- HfVPtS6 (P3m1): rVV10 lowest optical phonon at the zone centre (negative if imaginary) -137.3 cm⁻¹
- Ta8Si3C (No. 89): r2SCAN meta-GGA calculated band gap 0.00 eV
- Ti2VBi (P4/mmm): HSE06 hybrid DFT lowest optical phonon at the zone centre (negative if imaginary) 138.3 cm⁻¹
- RbLiMgO2 (No. 12): AM05 calculated band gap 3.44 eV
- Zn3GaAlSe6 (No. 160): DFT-LDA formation energy -0.64 eV/atom
- LaCd3Al2 (No. 191): PET-OMat-S (machine-learned potential) shear modulus (Hill average) 20.40 GPa, Young's modulus (Hill average) 54.54 GPa, elastic constant C11 76.80 GPa, elastic constant C12 48.91 GPa, elastic constant C13 37.22 GPa, elastic constant C33 101.3 GPa
- ordered AlAs0.5Sb0.5 (No. 122): HSE06 hybrid DFT lattice constant a 5.928 Å, lattice constant c 11.81 Å, density 4.010 g/cm³, mean distance to the nearest neighbour 2.523 Å, mean distance from Al to its 4 nearest neighbours 2.567 Å
- VBiO5 (No. 15), lattice fixed to that of VSbO5: HSE06 hybrid DFT lowest optical phonon at the zone centre (negative if imaginary) -26.03 cm⁻¹
- Cd4ZnSe2Te3 (No. 160): Stillinger-Weber (force field) bulk modulus 49 GPa
- WHfSi2 (No. 44): SevenNet-l3i5 (machine-learned potential) (remark: without LO-TO splitting) highest zone-center phonon 388 cm-1
- alpha-gallium mononitride, +6.75% [1-100]/[11-20] shear strain: PBEsol+D4 energy relative to the unstrained cell 17.31 meV/atom, shear stress 7.338 GPa
- In2Ga4AsP3Bi2 (No. 5): PET-OMAD-S (machine-learned potential) shear modulus (Hill average) 22.64 GPa, Young's modulus (Hill average) 59.89 GPa, highest zone-centre vibration of the computed cell 326.3 cm⁻¹, Poisson's ratio (Hill average) 0.323, longitudinal speed of sound in a polycrystal 3.827 km/s, transverse speed of sound in a polycrystal 1.957 km/s
- Ni4MnCu3 (No. 42): PET-OMat-S (machine-learned potential) elastic Debye temperature 414.0 K
- AlIn3Si2S2 (No. 5): r2SCAN meta-GGA mean electronic relative permittivity 9.794, long-wavelength refractive index (mean over directions) 3.130
- HfPd5 (No. 10): PET-MAD-S 1.6 (machine-learned potential) highest zone-centre vibration of the computed cell 200.8 cm⁻¹
- HfZrS2Te2 (P-3m1), +1% biaxial strain in the (0001) plane: rVV10 (remark: without LO-TO splitting) highest zone-center phonon 287 cm-1
- rock-salt lanthanum monoselenide (No. 225): optPBE-vdW density of states within about 0.4 eV of the Fermi level 0.635 states/eV per atom
- Ba6Bi3IBr2 (C2/m): TASK (remark: doubtful) electron effective mass 0.45 m_e
- AgCu2SbTe4 (No. 121), at 6 GPa: DFT (PBEsol) volume 26.2 Å³/atom
- Na2SrPbBr6 (R3): TASK (remark: doubtful) hole mass (harmonic mean over directions) 3.128 m_e
- Ca2La2Rh (No. 123): DFT (PBEsol) resistivity at 300 K 63.9 μΩ cm
- α-germanium(II) telluride: AFQMC cohesive energy 3.163 eV/atom [measured: cohesive energy 589 kJ/mol (heats of formation)]
- rhombohedral elemental selenium (No. 148), at 4 GPa: HSE06+D3 change in volume -21.39 %
- KCu3O2 (P-3m1): DFT (PBEsol) lowest optical phonon at the zone centre (negative if imaginary) 40.69 cm⁻¹, mean electronic relative permittivity 5.117, long-wavelength refractive index (mean over directions) 2.262
- AuTlBr4 (No. 12): DFT-LDA calculated band gap 0.68 eV
- LaTiBiO6 (No. 149), lattice fixed to that of LaZrBiO6: r2SCAN meta-GGA calculated smallest direct gap 2.081 eV
- MgZn3S3Se (No. 38), -2% (001) biaxial strain: HSE06 hybrid DFT calculated band gap 3.07 eV
- Ga3Al2N4Sb (R3m): DFT (PBEsol) lowest optical phonon at the zone centre (negative if imaginary) 32.37 cm⁻¹
- TaPt (No. 51), uniaxial [001] strain of -1%: r2SCAN meta-GGA volume 16.1 Å³/atom
- LaAuZn2 (No. 160): DFT (PBEsol) resistivity times mean free path, ρλ (mean over directions) 13.07 10⁻¹⁶ Ω m², resistivity times mean free path, ρλ (in the basal plane) 10.89 10⁻¹⁶ Ω m², resistivity times mean free path, ρλ (along c) 21.72 10⁻¹⁶ Ω m², Poisson's ratio (Hill average) 0.373, longitudinal speed of sound in a polycrystal 3.359 km/s, transverse speed of sound in a polycrystal 1.513 km/s
- LiRh6Si4 (No. 187): PET-MAD-S 1.6 (machine-learned potential) (remark: without LO-TO splitting) highest zone-center phonon 430 cm-1
- CdAl2SnO6 (No. 164): r2SCAN+D3(BJ) lowest optical phonon at the zone centre (negative if imaginary) 56.64 cm⁻¹